Task: estimate the DFT (PBEsol) result for the W-on-Al substitutional defect at a CsCl-type RuAl Σ5 (310)[001] symmetric tilt CSL boundary (areal solute density 1.18 atoms/nm²) (remark: not checked against measurements; the solute's site lies off the boundary plane).
Answer: segregation energy from the same sort of site in bulk RuAl (negative if bound) at the most stable site 0.41 eV